First-principles data

formula	space group	case	theory	mean atomic volume of the crystalline phase from first-principles MD at 600 K [Å³/atom]
Bi2Al2NaRbSb6	Pmn2_1	temperature: 600, phases: crystal	r²SCAN+rVV10	33.80
PtRh3Y3LaSbTe3	Amm2	temperature: 600, phases: crystal	r²SCAN+rVV10	24.11
CdPbSiS4	Fdd2	temperature: 600, phases: crystal	r²SCAN+rVV10	24.27